Calculations on the Ru6Pt (11-20) surface (R-3m, No. 166) (slab thickness = 6.7 Å) with optB88-vdW (remark: doubtful: it includes the strain energy of another functional's geometry) yield a surface energy per unit area of 2.92 J/m2.
Calculations on the (111) surface of L12 PuPd3 (Pm-3m) (4.7 Å film) with PBEsol yield a density of states within about 0.2 eV of the Fermi energy of 6.438 states/eV per atom.
With MACE-MPA-0 (machine-learned potential), we obtain for LiRuO3 (R3c, No. 161) a formation energy from the elements of -1.41 eV atom⁻¹.
Calculations on the SrSnTeO6 (11-20) surface (P312, No. 149) (slab thickness = 10.7 Å) with rVV10 (remark: doubtful: it includes the strain energy of another functional's geometry) yield a surface energy per unit area of 1.34 J/m2.
With AM05, we obtain for a Sr_Ba center (site 2 of 2) in Ba3Cu4P4 (P-3m1, No. 164) (on 1 of 9 sublattice sites) a density of states within about 0.4 eV of the Fermi energy of 0.431 states/eV per atom.
Calculations on a neutral P_Al center (site 1 of 6) in Al3NP2 (P3m1, No. 156) (48-atom simulation cell) with TM (remark: doubtful) yield a cell spin magnetic moment of 0.125 μB and a largest atomic spin magnetic moment of 0.026 μB.
With PBEsol, we obtain for the (100) surface of LaNiAgSi2 (P4/nmm) (8.3 Å film) a work function Φ of 3.96 eV.
With MGGAC, we obtain for a Na_Pt center (site 1 of 3) in platinous sulfide (P42/m, No. 84) (on 1 of 16 sublattice sites) a calculated largest energy gap near the Fermi level of 0.624 eV and a calculated HOMO-LUMO energy gap ΔE_HL of 0.000 eV. In experiments on undoped PtS (P42/mmc), the optical gap is 0.8 eV (298 K).
Calculations on the Rb2SrSnTe4 (001) surface (I-42m, No. 121) (slab thickness = 11.9 Å) with HSE06 yield a calculated E_g of 1.64 eV.
With TASK, we obtain for the IrInO4 (001) surface (P21/c, No. 14) (slab thickness = 7.8 Å) a CBM depth below vacuum of 5.43 eV.
With SevenNet-0+D3(BJ) (machine-learned potential), we obtain for SrSbO2Cl (Cmcm) (remark: without LO-TO splitting) a highest optical phonon frequency at Γ of 580 cm-1.
Calculations on the Mo2Ru3Ni (11-20) surface (P-6m2, No. 187) (slab thickness = 6.8 Å) with r2SCAN (remark: doubtful) yield a surface energy per unit area of 2.65 J/m2.
With HSE12s+SOC, we obtain for CsRb3Hg4 (P1) (remark: doubtful: it includes the strain energy of another functional's geometry) an alloy formation enthalpy from the P-1 parent compounds CsHg and RbHg of 3.377 meV per atom.
With HSE06, we obtain for RbLi2InCl6 (R-3) a lattice parameter along the a axis of 6.457 angstrom, a c-axis lattice parameter of 23.55 angstrom, a density ρ of 2.501 g/cc, a nearest-neighbor distance averaged over all atoms of 2.607 angstrom and a smallest interatomic separation of 2.527 angstrom.
Calculations on the V2TiO5 (010) surface (Cmcm, No. 63) (slab thickness = 9.6 Å) with HSE06 yield a CBM depth below vacuum of 3.59 eV.
With r2SCAN, we obtain for the In2Al3P3As2 (010) surface (Imm2, No. 44) (slab thickness = 8.1 Å) a calculated E_g of 1.25 eV.
With HSE06, we obtain for the Mn5Co6Si (001) surface (Immm, No. 71) (slab thickness = 11.9 Å) a calculated E_g of 0.00 eV.
With HSE06, we obtain for a Si_As center in SrPd2SnAs (Cmme, No. 67) (on 1 of 6 sublattice sites) a substitutional energy of 0.33 eV.
Calculations on the (110) surface of TaW5Mo4 (P4/mmm) (8.9 Å film) with HSE06 yield a calculated E_g of 0.00 eV.
With r2SCAN, we obtain for the (11-20) surface of CaAg2Se2 (P-3m1) (8.6 Å film) a surface energy per unit area of 0.57 J/m2.
Calculations on a P_S center (site 3 of 4) in PtSSe (P3m1, No. 156) (P doping level: 25%) with optB88-vdW yield a density of states within about 0.4 eV of the Fermi energy of 0.244 states/eV per atom.
With HSE06, we obtain for a S_C center in rock salt zirconium(IV) carbide (Fm-3m, No. 225) (on 1 of 16 sublattice sites) (remark: doubtful) a substitutional energy of -1.62 eV.
With LDA, we obtain for a Bi_Pb center (site 2 of 3) in Pb3CdSnTe5 (Cm, No. 8) (on 1 of 9 sublattice sites) a calculated HOMO-LUMO energy gap ΔE_HL of 0.000 eV.
With LDA, we obtain for the (101) surface of CuAl5 (P4/mmm) (13.6 Å film) (remark: doubtful: it includes the strain energy of another functional's geometry) a surface energy per unit area of 1.17 J/m2.